Calculated properties

formula; case; theory; remark; result
single Mn atom adsorbed on the Cu(110) surface at a biaxial tensile strain of 3%; -; RPBE; "not checked against measurements; the adatom is metastable, as it's lower once it enters or rearranges the surface"; "activation energy for adatom hopping along the easiest direction 0.117 eV; hopping diffusion barrier along the second easiest direction 1.006 eV; activation energy for adatom exchange with a surface atom 0.188 eV"
Ti(N(CH3)2)4/SiH2I2 thermal ALD of TiSi2 on Si/Ti-terminated C54-TiSi2(131) (a < b < c setting); doses: 10 Pa for 2 s then 100 Pa for 10 s, with 5 s purges; a mean-field microkinetic model on RPBE//rev-vdW-DF2 (worse than guessing on published processes); "this model missed its lab check; the model has no sink for the precursor's carbon, so any that stays limits growth; saturation is unsure, as dense layers rebuild the surface; no growth of TiSi2; that may be false, as this functional puts deposition too far uphill"; "net growth per cycle (GPC) of Si at 100 °C 0.00 atoms/nm²; net growth per cycle (GPC) of Ti at 100 °C 0.00 atoms/nm²; net growth per cycle (GPC) of Si at 200 °C 0.00 atoms/nm²; net growth per cycle (GPC) of Ti at 200 °C 0.00 atoms/nm²; net growth per cycle (GPC) of Si at 300 °C 0.00 atoms/nm²; net growth per cycle (GPC) of Ti at 300 °C 0.00 atoms/nm²"
am-InGaZnO4 with a surface OH concentration of 6.9 per nm²; "O atom (in Br2HOSn; bonded to H and Sn, and to Ga of the surface) of the adsorbed product of the step O-SnBr3* + H2O → O-SnBr2(OH)* + HBr (earlier: SnBr4 binds at O-H and loses Br as HBr), at a coverage of 0.86/nm²"; HSE06 ΔSCF on r2SCAN+rVV10 geometries; "its lab check passed, but had no case like this; one small patch, and a learned potential made the glass; the surface is metastable, as it has a lower form; the product may have lower forms"; "O 1s BE (vs. E_vac of the adsorbate-free surface, one-point calibration to experiment) 536.99 eV; oxygen 1s core-electron binding energy shift (ΔCEBE) from the same level in the substrate 2.46 eV"
reaction Cu(acac)2* → Cu(acac)* + acac* on Al-terminated θ-CuAl2(001) precovered with 1.1 acac per nm²; 1.83 nm² cell, acac: acetylacetonate; optB88-vdW//rev-vdW-DF2; "the same calculation in rev-vdW-DF2 missed its lab check on clean surfaces' barriers; it may split as it lands; the saddle has no imaginary mode on a rigid slab"; barrier height from the adsorbed reactant to the transition state 0.08 eV
CHCCHCC* dissociation to CCCHCC* and H* on the Al/Co-terminated CoAl(110) surface at a preadsorbed AlCl coverage of 5.5 nm⁻²; surface cell area 0.91 nm²; RPBE//rev-vdW-DF2; "not checked against measurements; an adsorbed state may be short-lived"; Δ_rE for separately adsorbed species -0.35 eV
layer of adsorbed AlF on aluminum-terminated Ni2Al3 (10-11); surface cell area 1.21 nm²; optB88-vdW//rev-vdW-DF2; not checked against measurements; "mean adsorption energy (per adsorbate, negative for favorable adsorption) at a surface density of 0.8 nm⁻² -2.00 eV; mean adsorption energy (per adsorbate, negative for favorable adsorption) at a surface density of 8.3 nm⁻² -1.97 eV; mean adsorption energy (per adsorbate, negative for favorable adsorption) at a surface density of 10.8 nm⁻² -1.89 eV; mean adsorption energy (per adsorbate, negative for favorable adsorption) at a surface density of 11.6 nm⁻² -1.85 eV; mean adsorption energy (per adsorbate, negative for favorable adsorption) at a surface density of 12.4 nm⁻² -1.77 eV"
the aqueous oxidation of the Si-As bond of Si(OH)3-AsH2 (a cluster model of arsenic-doped silicon) by peracetic acid; 3 further explicit waters, etchant at 1 mol/L, a second alternative to the lowest path found, multistep oxidation; ωB97M-V/SMD//B3LYP-D4; this method missed its lab check; effective activation Gibbs energy at 25 °C (maximum rise above the lowest preceding minimum, reactants included) 90.7 kJ/mol
adsorbate-free Co(0001); "surface Co atom (bonded to 9 Co, and to O and Cl of the adsorbate; 0.2 Å above the adsorbate-free surface's top heavy atom) beside intact adsorbed MoOCl4, at a coverage of 1.19/nm²"; r2SCAN on r2SCAN+rVV10 geometries; at best metastable, as a reacted form is lower; "Q_Bader of Co (ground state) 0.24 e; Bader charge on core-ionised Co, counting the hole's positive charge 0.10 e; spin magnetic moment localised on the cobalt site in the ground state (GS) 1.83 μB; Co atomic spin moment (core-hole state) 0.49 μB"
the aqueous cleavage of the Ge-O bond of Ge(GeH3)3-OH (a cluster model of germanium) by F⁻; 3 further explicit waters, etchant at 1 mol/L, associative path; ωB97M-V/SMD//B3LYP-D4; this method missed its lab check; E_el(product complex) − E_el(separated reactants) 12.5 kJ/mol
the reaction CH3CH2I* → CH2CH2I* + H* on Ir(111) precovered with 1.9 (EtCp) per nm²; 1.61 nm² cell; RPBE//rev-vdW-DF2; "the clean surface's cell may differ in width; further bonds break past the saddle"; difference in gas-referenced transition-state energy between the covered and clean surfaces (covered − clean) 0.26 eV
an extra Ar atom in amorphous Ti35Si22N43; in one cell, at the highest saddle of the easiest endless path, with nearby atoms Ti 2.49, N 2.51, Ti 2.52, N 2.56, Si 2.56, Si 2.63, N 2.68, N 2.68, N 2.78, Ti 3.00 Å away; r2SCAN; "a learned potential made the glass; no mode is imaginary here, as the unstable one also moves the host"; "vibration frequency of the softest of the three argon modes in a static host 185 cm^-1; frequency of the second-lowest of the three argon vibrational modes with the host held fixed 281 cm^-1; argon vibrational wavenumber in the fixed host (highest of three modes) 328 cm^-1"
(0001) face of hexagonal-phase La2O3 after hydroxylation, with OH at an areal density of 10.0 nm⁻²; "Ta atom (in C12H29N3Ta; bonded to 3 N, and to 2 O of the surface) of the adsorbed product of the step O-H* + Ta(NtBu)(NEt2)3 → O-Ta(NtBu)(NEt2)2* + HNEt2, at a coverage of 0.83/nm²"; HSE06 ΔSCF on r2SCAN+rVV10 geometries; "its lab check passed, but had no case like this; one of several forms of this termination; the surface is metastable, as it has a lower form; its calibration, in a metal, may not carry over; the product may have lower forms; a little less sure, as it converged slowly; less sure for a transition metal in a compound"; Ta 4f7/2 BE (vs. E_vac of the adsorbate-free surface, one-point calibration to experiment) 27.66 eV